PBEsol gives AlGaIn2As4 [Cm] an average nearest-neighbor distance at the 4-coordinate As site of 2.545 angstrom.